formula & case & theory & remark & apparent activation energy relative to the separated neutral site and gas-phase HF [eV] \\
\hline
O vacancy close to the interface of polar 4H-SiC surfaces with nitrided SiO2 & 5.6 Å into the amorphous SiO2 from interface 1, the Si face, (0001), of 4H-SiC against nitrided SiO2, total charge 0, reaction: Si-Si + HF → Si-F + H-Si & r2SCAN+rVV10 & one path at one site in one model; may include a change elsewhere in the stack; more than one step, with one saddle converged; not checked against measurements & 0.91 \\
regular Si-Ge bond near the interface of SiO2 on Ge(001) & 0.2 Å into the amorphous SiO2 from interface 2, total charge 0, reaction: Si-Ge + HF → Si-F + H-Ge & HSE06 hybrid DFT & one path at one site in one model; an end point may not be fully relaxed; more than one step, with one saddle converged; not checked against measurements & 1.45 \\